Fe2CoCu in Pmmm, on the lattice of Fe2CoPd
functional: GGA-PBEsol
net spin moment: 1.75 μ_B/atom

HfSn3O8 in Cmmm, No. 65, 4.5 GPa
functional: GGA-PBEsol
atomic volume: 10.7 Å³ per atom